Computed values

Within PET-MAD-S 1.6 (machine-learned potential), orthorhombic Ca$_{2}$CdPAs (space group Cmc2$_{1}$, #36) is found to have an arithmetic mean of the Voigt and Reuss shear moduli of 32.43 GPa, an aggregate Young's modulus Y (VRH) of 79.74 GPa, an ω$_{max}$(Γ) of the simulation cell of 282.8 cm^-1, a polycrystalline Poisson's ratio ν (Hill average) of 0.230, a longitudinal acoustic velocity (polycrystalline average) of 4.784 km s⁻¹ and an aggregate shear-wave velocity V$_{S}$ of 2.834 km s⁻¹.
A neutral vanadium-site vacancy in tetragonal VNi (space group P4/nmm, #129) (32-atom cell, Ni-rich growth conditions) was studied in r²SCAN, where its defect formation enthalpy ΔH$_{f}$ equals 2.64 eV.
Within mBEEF, tetragonal Ti$_{2}$Pt$_{9}$Zn (space group P4/mmm, #123) is found to have a N(E) within ~0.4 eV of E$_{F}$ of 0.483 states/eV per atom.
tetragonal PdFeOTe(100) surface (space group P4/nmm, #129) (7.7 Å thick film) was studied in HSE, where its computed band gap equals 0.00 eV.
Ag substituting for In in Pt8In2P (space group Cmmm) (1 in 6) was studied in r²SCAN, where its energy of substitution equals 2.06 eV.
orthorhombic Ga$_{2}$InB$_{3}$AsSb$_{5}$ (space group Pmm2, #25) was studied in r²SCAN, where its N(E) within ~0.4 eV of E$_{F}$ equals 0.070 states/eV per atom and its enthalpy of mixing ΔH$_{mix}$ from the Pmm2 end members Ga$_{2}$B$_{4}$AsSb$_{5}$ and Ga$_{2}$In$_{4}$AsSb$_{5}$ equals 117.5 meV per atom.
Within r2SCANh, triclinic Cu$_{2}$As$_{2}$ClF$_{9}$ (space group P1, #1) (close dopant pair) (remark: not the ground state; doubtful: it includes the strain energy of another functional's geometry) is found to have a pairwise interaction energy ΔE$_{int}$ (positive = repulsive) of -0.034 eV.
Within HSE, cubic ordered Sc$_{0.25}$Al$_{0.75}$N (space group P-43m, #215) is found to have a mean atomic volume of 11.3 A^3/atom.